First-principles data

The Ni_{Zr}^0 defect in AuBe5-type ZrNi5 (24-atom simulation cell, Zr-rich chemical potentials) was studied in DFT (PBE), where its E_f equals 3.99 eV. Within DFT (PBE), the (110) surface of TaTiRu2 (P4/mmm) (4.4 Å film) is found to have a workfunction of 4.30 eV. β-GaS was studied in PBE+D3(BJ), where its calculated lowest direct bandgap equals 1.677 eV. In experiments on it, the smallest direct gap is 2.83 eV (single crystal, 298 K, E0 reflection peak at zone centre, possibly excitonic, same for both polarizations). The V_{Te}^0 defect in rhombohedral GeTe (32-atom host supercell) was studied in DFT (PBE), where its avg. 1NN radial relaxation around the defect (+ outward, − inward) equals -0.243 angstrom and its maximum host-atom displacement equals 0.260 angstrom. The (010) surface of orthorhombic ordered W0.6Mo0.4 (Fmmm) (thickness t = 6.7 Å) was studied in EAM (force field), where its surface formation energy equals 2.40 J/m^2. Within PBE+D3(BJ), the In_{Mo} defect in hexagonal TaMoS2Se2 (P-6m2) (1 in every 4 substituted) is found to have an electronic DOS in a window of about ±0.4 eV centered on the Fermi energy of 0.591 states/eV per atom. Within PW91, tetragonal Pd2Pt2SiGe3 (I4mm) is found to have an electronic DOS in a window of about ±0.4 eV centered on the Fermi energy of 0.219 states/eV per atom. Within DFT (PBEsol), the (11-20) surface of rhombohedral InGaNSb (R3m) (thickness t = 7.8 Å) is found to have a surface formation energy of 0.35 J/m^2.